Compound & Space group & Case & Functional & Remark & Result \\
\hline
cubic RuAl & Pm$\bar{3}$m & ledge along [011] on the (100) surface terminated by the Al layer, unreconstructed, one layer high, from the vicinal (6 -1 1) surface with terraces 12.6 Å wide, second lowest-energy edge termination in PBEsol at midway chemical potentials, whose least coordinated atom is Al with 4 neighbours, with 1 more Al atom per period than the crystal and its terraces would have & r²SCAN+rVV10 on rescaled PBEsol geometries & such dipoles came out smaller than the few measured ones & electric dipole moment of one repeat length of step (positive for work function change ΔΦ < 0) -0.642 D \\
[Zn(CH$_4$N$_2$O)(H$_2$O)$_5$]2+ (solvent: water) & - & octahedral, singlet, ligand bound by 1 carbonyl O; ligand, in any protonation state: urea & ωB97M-V/SMD//B3LYP-D4 with no outer waters & - & Zn IAO atomic charge 1.57 e; intrinsic atomic orbital charge on the urea ligand 0.07 e; mean q$_{IAO}$ per H₂O ligand 0.07 e; IAO charge on the most positive H 0.436 e \\
polar orthorhombic (Pca21) Hf0.5Zr0.5O2 with Ga on 6.25% of the cation sites and F on 3.12% of the anion sites & - & stress-free, one quasi-random Hf15Zr15Ga2O62F2 cell, single domain, axis 1 the long one and 3 along the polarization as counted from fluorite & HSE06 & not checked against measurements & piezoelectric coefficient d$_{33}$ -1.6 pm/V; piezoelectric coefficient d$_{31}$ -7.0 pm/V; piezoelectric coefficient d$_{32}$ -1.6 pm/V; piezoelectric coefficient d$_{15}$ -7.8 pm/V; piezoelectric coefficient d$_{24}$ 7.5 pm/V; clamped-film piezoelectric coefficient d33,f along c -3.64 pm/V \\
amorphous Al2O3 with 7.2 OH per nm² & - & reaction Hf(NEtMe)4 → Hf(NEtMe)3* + NEtMe* (Hf(NEtMe)4 = tetrakis(ethylmethylamido)hafnium), 2.22 nm² cell, gas at 10 Pa & transition-state theory on ωB97M-V//r²SCAN+rVV10 & r2SCAN+rVV10 missed its lab check on sticking probabilities; includes a surface proton's move; one patch of a glass that a learned potential made; the product can fall back, so it assumes a further step that takes 1 s; the slab has a lower form; with estimated vibrations & log10 of the net rate per site in s⁻¹ at 150 °C, ignoring competing reactions -3.7; log10 of the net rate per site in s⁻¹ at 250 °C, ignoring competing reactions -5.8; log10 of the net rate per site in s⁻¹ at 350 °C, ignoring competing reactions -7.7; log10 of the net rate per site in s⁻¹ at 450 °C, ignoring competing reactions -9.1 \\
B at the Σ13 (510)[001] symmetric tilt grain boundary in bcc Mo & - & 1.32 solute atoms per nm² & PBEsol & the same calculation in r2SCAN missed its lab check & lowest segregation energy E$_{seg}$,min with respect to the most stable solute site in bulk Mo (negative if bound) -3.95 eV \\
borophosphosilicate glass with a 3:2:14 molar ratio of boron to phosphorus to silicon (model composition Si$_{28}$B$_6$P$_4$O$_{75}$) & - & reaction B-O + HCl → B-Cl + H-O of one molecule with one B-O bond, one representative bond, r = 1.36 Å, attacked atom B (neighbors O ×3), leaving atom O (neighbors B ×1, Si ×1, bond angle 137°) & r²SCAN on r²SCAN+rVV10 geometries & barely checked against measurements; the glass is a bond-switching model; probably about 0.2 eV too low, to judge by coupled cluster on molecules; the attacked bond doesn't fully break & relative TS energy ΔE$_{TS}$ (w.r.t. the gas-phase reactant and guest-free glass) 1.46 eV; ΔE‡ relative to the molecule's lowest minimum beside the bond 1.28 eV \\
NH$_2$/NH-terminated β-Si$_3$N$_4$(0001) with 6.0 NH$_2$ nm⁻² and 6.0 NH nm⁻² & - & N atom (in Cl2H2NZr; bonded to 2 H and Zr) of the adsorbed product of the step N-ZrCl3* + NH3 → N-ZrCl2(NH2)* + HCl (earlier: ZrCl4 binds at N-H and loses Cl as HCl), adsorbed at a surface density of 0.67 × 10¹⁴ per cm² & r²SCAN on r²SCAN+rVV10 geometries & the product may have lower forms & Bader effective charge of nitrogen in the ground state -1.38 e; Bader charge on N in the core-hole state, including the charge of the hole -1.28 e; core-hole-induced increase in the adsorbate's Bader electron count (overestimates CT) 0.24 \\
clean Si(001)-2×1 at an in-plane strain of −1.5% & - & reaction Si2H6(g) → Si2H5* + H* (dissociative adsorption) at the two atoms of one dimer (bare Si and bare Si), A = 2.29 nm² per surface cell & transition-state theory on rev-vdW-DF2//r²SCAN+rVV10 & r2SCAN+rVV10 missed its lab check on barriers & decadic logarithm of the rate per available site in 1/s, from the gas phase over the barrier, at 1 Torr and 400 °C 3.1; decadic logarithm of the rate per available site in 1/s, from the gas phase over the barrier, at 1 Torr and 600 °C 2.7; decadic logarithm of the rate per available site in 1/s, from the gas phase over the barrier, at 1 Torr and 800 °C 2.4; decadic logarithm of the rate per available site in 1/s, from the gas phase over the barrier, at 1 Torr and 1000 °C 2.3; log10[k(400 °C)/s⁻¹], starting from the adsorbed state 9.7; log10[k(600 °C)/s⁻¹], starting from the adsorbed state 10.1 \\
α-Ge & - & As interstitial (As$_\text{i}$), charge state -1, free-carrier scattering neglected & HSE06 (partly with r²SCAN force constants) + T-matrix and Boltzmann transport & the same calculation in r2SCAN missed its lab check on dopants that give free carriers; from a small supercell, whose images affect the defect strongly & κ$_{ph}$ (T = 300 K, n$_{def}$ = 1 × 10¹⁷ cm⁻³) 66.3 W/m-K; lattice thermal conductivity κ$_L$ (300 K, 1e18 defects/cm³) 64.7 W/m-K; 300 K lattice thermal conductivity at a defect density of 1E19 cm-3 55.2 W/m-K; κ$_{ph}$ (T = 300 K, N$_{def}$ = 1 × 10²⁰ cm⁻³) 31.9 W/m-K; κ$_L$ at 300 K with 1 × 10²¹ defects/cm³ 11.9 W/m-K \\
first activated complex formed as H$_3$PO$_4$ splits the gallium–phosphorus bond of GaCl$_2$(H$_2$O)-PH$_2$ (a cluster mimicking GaP) in aqueous solution & - & 3 further explicit waters, etchant at 1 mol/L, a path on which the metal first binds the new group; at this point: Ga-O forms & B3LYP-D4/C-PCM & - & d(Ga–P) for the bond to the leaving group 2.326 Å; magnitude of the imaginary wavenumber 61 cm-1; Ga···O distance for the bond being formed 2.462 Å; ∠(forming bond, bond to LG) 80 deg \\
gaseous InMe(NMe2)2 & - & - & PBE0-D3(BJ) & - & In-L bond length (L bound through C) 2.141 Å; In-L bond length (L bound through N) 2.025 Å; intrinsic atomic orbital charge on the central In 1.00 e; QTAIM charge on the central In 1.46 e \\
dissociation of gaseous IrH(CO)$_3$ into IrH(CO)$_2$ and CO & - & - & r²SCAN-D4//ωB97X-D3(BJ) & not checked against measurements & bond dissociation energy at 0 K 2.16 eV \\